Crystal; Symmetry; System; Theory; Remark; Result
H-transfer step from adsorbed CH2C to the Mo(110) surface, CH2C* → CHC* + H*; -; -; harmonic transition-state theory on rev-vdW-DF2; "this method missed its lab check on barriers; the saddle is mainly another motion than the bond's breaking"; "lg(k_fwd/s⁻¹) at 200 °C 11.7; lg(k_fwd/s⁻¹) at 300 °C 11.8; lg(k_fwd/s⁻¹) at 400 °C 11.9; common logarithm of the rate constant of the back reaction in s⁻¹ per site, at 300 °C and unit coverages 3.2"
amorphous InGaO_x (In/Ga = 1/1); -; "In atom (bonded to 5 O and 1 H; to 6 O without the defect; 1.97 Å from the defect) at an O vacancy holding two H (charge 0; as two H on metals; the missing O was bonded to 1 In and 2 Ga; nearest metals Ga at 1.8 Å, In at 2.1 Å, Ga at 2.9 Å, Ga at 3.0 Å and Ga at 3.3 Å)"; HSE06 on r2SCAN geometries; "such values missed their lab check, which had only other elements; a learned potential made the glass; includes a lasting rearrangement of the glass; the sign means little, as η is near 1"; QCC C_Q for In-115 -217 MHz
bare β-Si3N4(0001); -; "surface Si atom (bonded to 4 N; 1.6 Å below the surface's top heavy atom; one of 9 alike)"; r2SCAN ΔSCF on r2SCAN+rVV10 geometries; "its lab check passed, but had no case like this; the surface is metastable, as it has a lower form"; binding energy Eb of the silicon 2p3/2 level with respect to the vacuum level on a scale anchored to one measured peak 106.64 eV
low quartz (silica); -; Pt substitutional on Si, M_tot = 2 μ_B at q = 0, M_tot = 1 μ_B at q = -1; DD-r2SCAN; such values missed their lab check; "energy released on relaxing charge state 0 from the equilibrium geometry of charge state -1 to its own 1.09 eV; Huang–Rhys factor on the q = 0 potential energy surface, starting from the q = -1 structure 38; ħΩ (charge 0, 0/-1 configuration coordinate) 22 meV; energy released on relaxing charge state -1 from the equilibrium geometry of charge state 0 to its own 1.12 eV; Huang–Rhys factor on the q = -1 potential energy surface, starting from the q = 0 structure 34; ħΩ (charge -1, 0/-1 configuration coordinate) 25 meV"
unmodified ZrO2(-111) in the monoclinic phase; -; ordered monolayer of the sulfonic acid C18H38O3S (R-SO3H → RSO3* + H*, R = octadecyl, H* on a surface anion); r2SCAN+rVV10 on rev-vdW-DF2 geometries; "not checked against measurements; a small difference, which magnifies errors"; reaction energy per additional molecule as coverage goes from 2.25 to 4.51 nm⁻² (negative if favourable) -3.2 eV
bond scission in adsorbed CH2CH yielding CH2C* + H* on the Si/Ti-terminated (131) plane of the C54 polymorph of TiSi2 (Miller indices for a < b < c); -; -; optB88-vdW//rev-vdW-DF2; the same calculation in rev-vdW-DF2 missed its lab check; reaction barrier measured from the adsorbed reactant 0.79 eV
the aqueous oxidation of the Si-Si bond of SiH2(OH)-Si(SiH3)3 (a cluster model of silicon) by H2O2; -; 3 further explicit waters, etchant at 1 mol/L, multistep oxidation; ωB97M-V/SMD//B3LYP-D4; "this method missed its lab check; in ωB97M-V/SMD it lies below a neighboring minimum, so is no barrier from that side"; Gibbs free energy of TS2 (2 H transfers) relative to the separated reactants at 25 °C 69.4 kJ mol⁻¹
ZrH2Cl⁺ → H⁺ + ZrHCl in the gas phase; -; -; ωB97M-V//ωB97X-D3(BJ); not checked against measurements; dissociation energy at 0 K 9.10 eV
diamond cubic Si; Fd-3m; C on Si's site next to Pt on Si's site, charge 0, atom: Si with 3 Si at 2.36 to 2.39 Å and 1 Pt at 2.38 Å, 2.4 Å from the defect; PBEsol ΔSCF on r2SCAN geometries; "such values missed their lab check; one k-point can split like atoms by about 0.3 eV; the frozen core may make Si's shifts 10 to 20% too large; less sure, as charge may have moved towards the hole"; Si 2p core-electron binding energy shift (ΔCEBE) relative to the pristine lattice 0.26 eV
Pmmn Cu3Al(100) roughened by a half-monolayer strip of its own atoms between two straight steps; -; steps about 15.4 Å apart, 138 Å² surface cell, with the a axis shorter than b; LAK + Boltzmann transport; the same calculation in r2SCAN missed its lab check on pure metals; "non-specularity 1 − p of electron scattering (0 if specular) 0.427; surface-scattering contribution to the resistivity–thickness product per surface, thick-film limit, averaged over current directions 7.54 μΩ cm nm; thick-film resistivity increase times thickness per surface for current along [001], parallel to the steps 5.27 μΩ cm nm; (ρ − ρ_bulk)·t per surface of a thick film (current along [010], ⊥ steps) 9.82 μΩ cm nm"
hydroxylated (-111) surface of monoclinic HfO2 with 2.3 terminal and 2.3 bridging OH groups per nm²; -; "Hf atom (in C2H7HfO3; bonded to 3 O, and to 2 O of the surface) of the adsorbed product of the step O-Hf(OMe)3* + H2O → O-Hf(OH)(OMe)2* + MeOH (earlier: Hf(OMe)4 monomer binds at O-H and loses OMe as MeOH), surface coverage 0.76 nm⁻²"; r2SCAN ΔSCF on r2SCAN+rVV10 geometries; "its lab check passed, but had no case like this; the product may have lower forms; less sure for a transition metal in a compound"; "XPS chemical shift of Hf 4f7/2 from the substrate component 0.15 eV; initial-state contribution to the Hf 4f7/2 core-level shift relative to the substrate peak -0.31 eV; final-state term of ΔEB(Hf 4f7/2) relative to the substrate peak 0.46 eV"
a-In–Ga–Zn–O with cation ratio In:Ga:Zn = 2:1:1; -; "O atom (bonded to 1 In and 2 Zn; 3.70 Å from the defect) at an O vacancy holding one H (charge +1; as H on metal; the missing O was bonded to 3 In and 1 Zn; nearest metals In at 1.9 Å, In at 2.5 Å, Zn at 2.6 Å, In at 2.7 Å and In at 3.3 Å)"; DFT (r2SCAN); "not checked against measurements; a learned potential made the glass; includes a lasting rearrangement of the glass; without the cell's charged background, about 0.2 eV higher per unit of positive charge; with the core hole its sign may differ"; "initial-state O 1s core-level shift (CLS) from the mean O binding energy in the defect-free film -0.52 eV; initial-state contribution to the O 1s binding energy shift, referenced to the same atom with no defect present -0.05 eV"